Computed values

Within PBEsol, a two-dimensional structure of Bi$_{4}$Sb$_{2}$Te$_{9}$ (biaxially strained in plane by -0.5%) is found to have a calculated smallest direct gap of 1.109 eV.
Within PBE, Al$_{3}$AsSb$_{2}$ (space group P3m1) (biaxial ε$_{∥}$ = -3%, (10-10) plane) is found to have a calculated smallest direct gap of 0.283 eV.
Within HSE06@PBE, a two-dimensional structure of HfS$_{2}$ (hafnium disulphide) (biaxially strained in plane by +1.5%) is found to have a calculated smallest direct gap of 3.217 eV.
Hf2TiO6 (space group P-3m1) (at 10 GPa) was studied in PBE0, where its calculated smallest direct gap equals 4.511 eV.
SiGe5N8 (space group Pm) (+1.6% biaxial strain in the (001) plane, other dimensions held) was studied in PBE+D3(BJ), where its calculated smallest direct gap equals 2.245 eV.
ZnTe (space group F-43m) was studied in GW (G₀W₀@PBE), where its calculated smallest direct gap equals 1.742 eV. Experiment gives it a band gap of 2.26 eV (298 K).
tetragonal zirconium oxide (at p = 1.5 GPa) was studied in HSE06, where its calculated smallest direct gap equals 5.817 eV. When ZrO2 (tetragonal, P42/nmc) is measured, the smallest direct gap is 5.87 eV (film, nanostructure, 5 nm layers in Al2O3 nanolaminate, Al2O3 absorption subtracted, optical transmission and reflection).
Within HSE06@PBE, paraelectric lithium metatantalate (under uniaxial strain of +2% in the [0001] direction, other dimensions fixed) (remark: doubtful: the step to a band edge, which was taken from another method's bands, may not hold here) is found to have a calculated smallest direct gap of 5.196 eV. Experimentally, unstrained LiTaO3 (R3c) has a smallest direct gap of 4.9 eV (298 K).